crystal	system	theory	remark	result
the reaction CHCC* → CHC* + C* on Al/Sc-terminated Al3Sc(111)	-	rev-vdW-DF2	this method missed its lab check; a much lower path may exist	Ea from the adsorbed reactant 1.24 eV
the reaction Ru(Me-amd)2(CO)2* → Ru(Me-amd)2(CO)* + CO* on Ru(0001) precovered with 12.6 Si per nm²	1.59 nm² cell, Me-amd: N,N'-dimethylacetamidinate	r2SCAN+rVV10//rev-vdW-DF2	the same calculation in rev-vdW-DF2 missed its lab check on clean surfaces' barriers; the surface itself rearranges; an adsorbed state may be short-lived; the layer has a lower arrangement that the search missed; the layer rearranges into a lower form than its reference; the search may have missed a lower arrangement of the layer; DFT didn't follow the whole path	Ea from the adsorbed reactant 0.22 eV
dissociation of adsorbed NHN into adsorbed NH and N on Mo(321)	-	rev-vdW-DF2	this method missed its lab check	Ea from the adsorbed reactant 0.08 eV
cleavage of chlorine from surface-bound SiCl₃CH₃, with SiCl₂CH₃ and Cl both staying adsorbed, on tetragonal MoSi₂(112) terminated by silicon	-	rev-vdW-DF2	this method missed its lab check	Ea from the adsorbed reactant 0.75 eV; TS energy vs. gas-phase reactant 0.31 eV